Calculated properties

InN (000-1) surface, 2×2, In adatoms, otherwise adsorbate-free, reaction C3H8(g) → CH(CH3)2* + H* (dissociative adsorption; CH(CH3)2 goes to the In adatom and H to the N rest atom) at an adatom and the nearest rest atom (bare In and bare N), surface supercell of 1.30 nm² by r2SCAN+rVV10 -> d(C–In) at the TS (bond formed) 3.91 angstrom, d(H–N) at the TS (bond formed) 1.39 angstrom, TS bond length of the C–H bond that is cleaved 1.25 angstrom, lower bound on the imaginary vibrational wavenumber of the transition state 1038 1/cm